Sc4Pt2CuZn [#166] was studied in MACE-MPA-0 (machine-learned potential), where its volume equals 17.9 Å³/atom.
Within DFT (r2SCAN), TiNb2Ru3 [#164] is found to have a volume of 15.3 Å³/atom.
LaBiO2Se [#11] was studied in DFT (r2SCAN), where its volume equals 21.2 Å³/atom.
Within MACE-MPA-0 (machine-learned potential), Ta2NbO6 [#136] is found to have a volume of 12.1 Å³/atom.
ZrCuSn [#186] was studied in r²SCAN+D3(BJ)-ATM, where its volume equals 18.5 Å³/atom.
Within DFT (r2SCAN), YAu2 [I4/mmm] is found to have a volume of 20.9 Å³/atom.
Cs3KS2 [#115] was studied in BEEF-vdW, where its volume equals 45.0 Å³/atom.
Within MACE-MPA-0 (machine-learned potential), Mn3In2Al [#10] is found to have a volume of 16.2 Å³/atom.
In3Al4P2As5 [#8] was studied in hybrid DFT (HSE06), where its volume equals 24.4 Å³/atom.
LaRh4Hg [#216] was studied in DFT (r2SCAN), where its volume equals 17.9 Å³/atom.
tin sesquiselenide [#62] was studied in SevenNet-l3i5 (machine-learned potential), where its volume equals 29.8 Å³/atom.
Within r²SCAN+D3(BJ), Y6Cu2Zn3Ag [I4mm] is found to have a volume of 21.8 Å³/atom.
Within DFT (r2SCAN), Rh7Ni2 [P-31m] is found to have a volume of 13.2 Å³/atom.
Ag2Pt3Cu3 [#166] was studied in PET-OMat-S (machine-learned potential), where its volume equals 14.8 Å³/atom.
Within rVV10, GaAlSeS [#156] is found to have a volume of 23.9 Å³/atom.
Within SevenNet-0+D3(BJ) (machine-learned potential), BiInSb2Te6 [#6] is found to have a volume of 31.5 Å³/atom.
HfNbSn [I4/mmm] was studied in DFT (r2SCAN), where its volume equals 20.9 Å³/atom.
Within PET-OMat-S (machine-learned potential), ScMnRuSi2 [#119] is found to have a volume of 15.4 Å³/atom.
Within DFT (PBEsol), Al5Ga3N4P4 [#1] (remark: doubtful: it relaxed to a cell whose proportions differ from the given one's by over 8%) is found to have a volume of 15.0 Å³/atom.
Within DFT (PBEsol), Au3Cu2Zn3 [#189] is found to have a volume of 15.0 Å³/atom.
Within DFT (r2SCAN), Cd3Zn3S2Se4 [#6] is found to have a volume of 24.5 Å³/atom.
AgCdPS4 [#5] was studied in DFT (PBEsol), where its volume equals 23.4 Å³/atom.
Within DFT (PBEsol), GaO [Immm] is found to have a volume of 13.4 Å³/atom.
Within DFT (PBEsol), Fr4RbBr5 [#71] is found to have a volume of 47.5 Å³/atom.